Simulation summary

## Gd2CuSe4O12 in #14
r2SCAN+U results
electrons per atom (filled shells, Se 4p): 2.1
band centre from the valence band top (filled shells, Se 4p): -4.83 eV
electrons per atom (filled shells, O 2p): 4.9
band centre from the valence band top (filled shells, O 2p): -2.77 eV